Computed values

| Crystal | Symmetry | System | Functional | Result | experimental value |
|---|---|---|---|---|---|
| Rh2S3 | R-3 | - | r²SCAN | formation energy from the elements -0.56 eV/atom | Rh2S3 (Pbcn): formation enthalpy = -262.8 kJ/mol, or -0.5447 eV/atom (298 K) |
| AlSn2Se5F | Pmm2 | - | r2SCAN+rVV10 | magnetization M 0.00 Bohr magnetons per atom | - |
| cubic NiS (nickel(II) sulfide) | Fm-3m | (210) face | r²SCAN | surface energy σ 0.97 J/m² | - |
| monoclinic SrGa2GeSiO8 | P21/c | - | r²SCAN | volume 14.2 Å³/atom | - |
| Ru2VO5 | Cc | - | r2SCAN+U | magnetization M 0.12 Bohr magnetons per atom | - |
| AgCuI2 | I-42d | (111) surface | r2SCAN+rVV10 | surface energy σ 0.22 J/m² | - |
| rhombohedral Li2MnSn3O8(10-11) slab | R-3m | - | r2SCAN+U | ionisation energy 4.89 eV | - |
| monoclinic AlGe3N5 | C2/m | - | HSE | calculated Eg (direct) 2.63 eV; mass density 4.87 g/cm^3 | - |